According to r2SCAN molecular dynamics, one impact of a neutral 15 eV He atom on bare W(100) (incident along the normal, on a line that passes 1.87 Å from W at the top and 1.94 Å from W at the top, slab at 0 K, depths below the host's highest atom, negative above it) (remark: one trajectory, not a mean) has a potential energy gained by the system at time 15.4 fs of 14.26 eV, a potential energy gained by the system at time 18.5 fs of 5.42 eV, a potential energy gained by the system at time 24.3 fs of 1.18 eV, a potential energy gained by the system at time 26.9 fs of 0.56 eV, a potential energy gained by the system at time 29.4 fs of 0.37 eV and a potential energy gained by the system at time 34.4 fs of 0.39 eV.
According to B2GP-PLYP-D3(BJ)//ωB97X-D3(BJ), the gas-phase dissociative ionization e⁻ + W(iPr)F5 → WF5⁺ + iPr + 2 e⁻ (remark: not checked against measurements) has a thermochemical reaction threshold ΔE(0 K) of 10.94 eV.
At the r2SCAN+rVV10 with HSE06 band edges level, the point defect Hf(Mo) in 3R-MoS2 shows a ZPL (h⁺ capture at q = -2) of 0.73 eV, a lattice relaxation energy for hole capture by the -2 charge state of 0.02 eV and a full width at half maximum of the emission band at 300 K for hole capture at charge -2 of 0.07 eV.
At the ωB97M-V//ωB97X-D3(BJ) level, the gas-phase dissociation tBuCHO → tBu + HCO (parent molecule: 2,2-dimethylpropanal) (remark: not checked against measurements) shows a bond strength (BDE, 0 K) of 3.40 eV.
At the r2SCAN+rVV10 level, cation-codoped polar orthorhombic Hf0.5Zr0.5O2 containing La (6.25% of cation sites) and Ta (6.25% of cation sites) ((001) layer strained biaxially by 0%, random alloy modelled by a single Hf14Zr14La2Ta2O64 SQS, no domain walls, long axis as 1 and polarization direction as 3, fluorite taken as the nonpolar reference) (remark: not checked against measurements) shows a piezoelectric coefficient e33 of -1.69 C m⁻², a piezoelectric coefficient e31 of -1.89 C m⁻², a piezoelectric coefficient e32 of -1.62 C m⁻², a piezoelectric coefficient e15 of -0.27 C m⁻² and a piezoelectric coefficient e24 of 0.72 C m⁻².
According to RPBE//r2SCAN+rVV10, the reaction Al(acac)* + F* + Sn(acac)2(g) → Al(acac)2* + SnF(acac)(g) at a top Al atom (originally bonded to 5 F) on α-AlF3(01-12) at its fivefold site (1.92 nm² cell) (remark: not checked against measurements; a state may be metastable) has a ligand uptake energy (negative = exothermic) of 1.35 eV.
At the HSE06 level, the point defect C(N) in Al7BN8 (Cm, #8) (ordered alloy, substitution at a 2a site surrounded by 1 boron and 3 aluminum atoms, on average 1.83 Å away) (remark: a charge may not be stable; not checked against measurements) shows a 300 K emission peak width (FWHM) for capture of a CBM electron by the 0 charge state of 0.73 eV.
According to DD-r2SCAN, the point defect Au(i) in monoclinic HfO2 (P2_1/c, #14) (N↑ − N↓ equivalent to 0 μB at q = +3 and 1 μB at q = +2) (remark: one charge is never the lowest (negative U); the host also self-traps holes; such barriers missed their lab check, and real ones can be far lower) has a classical thermal barrier for hole capture from the 1D configuration-coordinate model, starting charge state +2 of 0.35 eV and a non-radiative hole-capture barrier by Marcus theory, starting from charge state +2 of 0.24 eV.
According to PBE0-D3(BJ)//ωB97X-D3(BJ), gaseous MoO(Me-amd) (name: (N,N'-dimethylacetamidinato)oxomolybdenum) (remark: not checked against measurements) has an IE_v of 6.64 eV, an adiabatic ionization energy (AIE) of 6.38 eV and a vertical electron affinity EA_v of 0.18 eV.
According to r2SCAN ΔSCF on r2SCAN+rVV10 geometries, a Si atom (in CH3Cl2Si; bonded to C and 2 Cl, and to Si of the surface) of reacted SiMeCl3 (split into CH3Cl2Si (on Ni and Si) and Cl (on Si)) on bare Pnma-NiSi(010) (shortest cell edge along b) (areal coverage of 0.89 per square nanometer) (remark: its lab check passed, but had no case like this; the thin slab distorts; the surface is metastable, as it has a lower form; other products may be lower) has a Si 2p3/2 core-level binding energy relative to EF (calibrated against one experimental peak) of 101.37 eV, an EB(Si 2p3/2) − EB(substrate Si 2p3/2) of 1.80 eV, an initial-state contribution to the substrate-referenced silicon 2p3/2 binding-energy shift of 0.83 eV and a Si 2p3/2 XPS shift due to final-state effects, measured from the substrate's own peak of 0.97 eV.
According to r2SCAN with semicore states, an O atom (bonded to 2 Ga and 1 Zn at 1.85 to 1.99 Å) in amorphous InGaZnO_x (In/Ga/Zn molar ratio 4/1/1) (quenched, defect-free, sample ID 1) (remark: such values missed their lab check; a learned potential made the glass) has a ¹⁷O quadrupole coupling C_Q (eQV_zz/h) of 5.48 MHz.
At the DD-RSH-CAM level, the point defect Ge(Mg) in rutile MgF2 (P4_2/mnm, #136) shows a ZPL (h⁺ capture at q = -1) of 11.90 eV, a lattice relaxation energy for hole capture by the -1 charge state of 2.26 eV, a mean phonon energy ħω for hole capture at q = -1 of 45 meV, a lower bound on the Huang–Rhys factor S for hole capture in charge state -1 of 50.0, a ΔEb (classical, nonradiative hole capture, q = -1) of 10.29 eV and a peak emission energy Eem for hole capture at charge -1 (if radiative) of 9.64 eV.
At the r2SCAN+rVV10 level, a single H2 molecule on a free-standing nanoporous h-BN monolayer (one N and its three nearest neighbours removed, 6 pore-edge atoms substituted by O) (permeation TS) shows a H-H bond length in the molecule of 0.735 Å, a pore dilation (average lateral displacement of the closest sheet atoms away from the guest species) of 0.01 angstrom, a maximum displacement d_max of any atom in the sheet of 0.05 angstrom, a distortion energy of the sheet of 0.01 eV and a net spin magnetisation of 0.00 μ_B.
According to RPBE, W on Ta's site in theta-TaN (P-6m2) (remark: not checked against measurements) has a relaxation volume ΔV_rel of -1.7 Å^3, a slope of the defect formation energy versus biaxial strain in the (001) plane (tensile positive) of 52 meV/% and a formation energy change per unit tensile strain under [100] uniaxial stress of 18 meV/%.
According to ωB97M-V//ωB97X-D3(BJ), the gas-phase dissociation Nb(OMe)3⁺ → Nb(OMe)2 + OCH3⁺ (rearranged) (remark: not checked against measurements) has a ΔE of dissociation at 0 K of 5.53 eV.
At the LDA level, anatase TiO2 with 1 Ti replaced by Si in a supercell of 8 formula units ((001)-oriented film under +2% biaxial strain, space group P-42m, axes of the ideal anatase cell with a ≤ b, single domain, 0 K, constant strain) (remark: the same calculation in r2SCAN+rVV10 missed its lab check) shows a ⟨εs⟩ of 50.8, an out-of-plane static dielectric constant of 23.0, a static dielectric constant along a of 64.7, a zero-frequency dielectric constant for E ∥ b of 64.7 and a c-axis static dielectric constant of 23.0.
According to r2SCAN + T-matrix and Boltzmann transport, Si on Al's site in zinc-blende AlP (F-43m) (charge +1, no free-carrier scattering, 1e20 defects/cm³) (remark: this method missed its lab check on dopants that give free carriers; the defect's scattering is probably a little low) has a κ_lat at 300 K with boundary scattering (L = 20 nm) of 13.2 W/(m·K), a κ_lat at 300 K with boundary scattering (L = 100 nm) of 31.8 W/(m·K) and a κ_lat at 300 K with boundary scattering (L = 1000 nm) of 62.6 W/(m·K).
According to RPBE//r2SCAN+rVV10, mixed H/Br-terminated Si(110), made from the one-H-per-top-Si-atom surface by replacing 9.6 H per nm² with Br (simulation cell with a 1.25 nm² cross-section parallel to the surface) (remark: a rebuilt layer, which a real surface needn't reach; r2SCAN+rVV10 missed its lab check on level shifts) has a shift of the vacuum level from the unmodified surface, relative to the potential deep in the slab of 0.88 eV.
At the HSE06 level, the Cl-on-S substitutional defect in suspended monolayer 2H-WS2 subjected to 4% equibiaxial tension (remark: depends on the cell's size; a lower bound, as the guest's own compounds aren't counted; not checked against measurements) shows a formation energy at q = 0 under tungsten-rich conditions with Cl2 gas as the chlorine source of 0.24 eV and a formation energy at q = 0 under sulfur-rich conditions with Cl2 gas as the chlorine source of 1.53 eV.
At the HSE06 level, the point defect N(i) in tetragonal rutile SnO2 (using elemental reference phases for the atomic chemical potentials) (remark: a lower state may be missing; not checked against measurements) shows an energy of defect formation with the Fermi level at the gap centre of 4.87 eV, a favoured charge state with the Fermi energy at the middle of the band gap of 2 e, a defect formation energy ΔHD,q (q = +3, EF = EV) of 0.95 eV, a defect formation energy ΔHD,q (q = +2, EF = EV) of 2.01 eV, a defect formation energy ΔHD,q (q = +1, EF = EV) of 3.63 eV and a defect formation energy ΔHD,q (q = 0, EF = EV) of 5.40 eV.
According to optB86b-vdW, an antiparallel bilayer of SnSe2 on GaSe in AbbA BaC stacking (sites lettered from the bottom, anions in capitals, strained to a common lattice) (remark: not checked against measurements) has a valence band edge Ev relative to the vacuum above the top surface of -5.882 eV and a vacuum-aligned CBM (top-side vacuum reference) of -5.399 eV.
According to r2SCAN, a single H atom inserted into amorphous TiN (averaged over the simulated samples) (remark: not checked against measurements; a learned potential made the glass) has a zero-point correction to the solution energy at the most stable site (from H2 gas) of 0.09 eV, a zero-point correction to the activation energy of permeation (from H2 gas) of 0.02 eV and a zero-point correction to the activation energy of diffusion of -0.08 eV.
At the LDA level, Gd/Ta co-substituted ZrO2 (monoclinic, P21/c) with cation fractions of 3.12% and 3.12%, respectively (fully relaxed, single Zr30GdTaO64 SQS) (remark: not checked against measurements; 4f levels left out) shows a theoretical bandgap (counting any defect levels) of 3.5 eV.
According to rev-vdW-DF2, a 4-atom Ru cluster on monolayer WSe2 (lowest form found, unreacted with the surface) (remark: the same calculation in r2SCAN+rVV10 missed its lab check; rests on an intact structure that is metastable against reacting with the surface) has an energy to split into supported clusters of 2 and 2 atoms of 4.20 eV.